[r²SCAN] amorphous In-Zn-O with In:Zn = 1:1, O atom (bonded to 2 In and 2 Zn; 2.90 Å from the defect) at an O vacancy with one H 2.0 Å away (charge -1; as H on metal; the missing O was bonded to 3 In and 1 Zn; the metals nearest to the vacant site are Zn at 1.5 Å, In at 2.0 Å, In at 2.3 Å, In at 2.8 Å and In at 3.0 Å) (remark: not checked against measurements; a learned potential made the glass; it may ionize in a larger cell; metals trap two of the electrons, and in HSE06 such forms are almost never as stable as charge +1; without the cell's charged background, about 0.2 eV higher per unit of positive charge; with the core hole its sign may differ): initial-state O 1s binding-energy shift (relative to its element's mean in the defect-free film) = 0.08 eV, initial-state O 1s binding-energy shift (relative to the same atom without the defect) = -0.01 eV
[HSE06 on r²SCAN+rVV10 geometries] monoclinic (P21/c) ZrO2 with Sr on 6.25% of the cation sites and W on 6.25% of the cation sites, stress-free, one quasi-random Zr28Sr2W2O64 cell (remark: not checked against measurements): energy relative to the polar Pca21 phase = -40.1 meV per formula unit